Simulation summary

r2SCAN predicts that TiV5C6 [C2/m] has an incompressibility of 312 GPa.
r2SCAN gives ordered Al2CSe0.5S0.5 [I-4] an incompressibility of 115 GPa.
r²SCAN+rVV10 gives SrGa2Ge2O8 [P21/c] an incompressibility of 71 GPa.
r2SCAN gives spinel ZnV2S4 an incompressibility of 91 GPa.